formula	symmetry	theory	spectral width of the hyperbolic regime [eV]	average interband ε₂ between 800 and 2500 nm
Ga2AgSr2	C2/m	DFT-r2SCAN	0.00	31
AlPt4Sc3	P4/mmm	DFT-r2SCAN	0.00	28
RuCuAl2	P4/mmm	DFT-r2SCAN	0.00	24
Ni3Rh4	Immm	DFT-r2SCAN	0.00	73
SnAl3Ga2Ca5	P-6m2	DFT-r2SCAN	0.00	26
GaZnSr4	P4/mmm	r2SCAN+rVV10	0.00	32
SrRh3Al2	P6/mmm	DFT-r2SCAN	0.00	35
ZrSc2S	R3m	DFT-r2SCAN	0.00	29